First-principles data

ScGe2SbSe5 [P3m1, No. 156] by rev-vdW-DF2 → harmonic mean of the directional hole effective masses 0.789 m0
BaCaF2Cl2 [P4mm, No. 99] by PBE+D3 → harmonic mean of the directional hole effective masses 1.457 m0
Na6O2BrI [P4/mmm, No. 123] by revPBE → harmonic mean of the directional hole effective masses 1.484 m0
ordered Mg0.75Zn0.25Se [P3m1, No. 156] by PBEsol → harmonic mean of the directional hole effective masses 0.427 m0
yttrium scandium gallium nitride (Y2ScGaN4) [R-3m, No. 166] by r²SCAN → harmonic mean of the directional hole effective masses 0.580 m0, VRH shear modulus G 83.59 GPa, aggregate Young's modulus Y (VRH) 218.3 GPa, c11 333.6 GPa, c12 135.7 GPa
GeSi2O6 [C2], +1.5% uniaxial strain along [001] by PBE (remark: doubtful) → harmonic mean of the directional hole effective masses 3.876 m0
lead zirconium titanium oxide (Pb2ZrTiO6) [Pmm2, No. 25] by mBJ → harmonic mean of the directional hole effective masses 0.682 m0
titanium oxide (TiO2) [Fd-3m, No. 227] by RPBE (remark: doubtful) → harmonic mean of the directional hole effective masses 1.374 m0 [measured: TiO2 (anatase, I41/amd): hole mass = 0.8 m_e]
CdMgSSe [P3m1, No. 156] by rSCAN → harmonic mean of the directional hole effective masses 0.483 m0
ordered Sc0.5In0.5N [P4/mmm, No. 123] by r²SCAN (remark: doubtful) → harmonic mean of the directional hole effective masses 0.537 m0
tetragonal K2SnCl6 [P4/mnc] by r²SCAN (remark: doubtful) → harmonic mean of the directional hole effective masses 1.574 m0
monoclinic AlNbO4 by RPBE (remark: doubtful) → harmonic mean of the directional hole effective masses 3.193 m0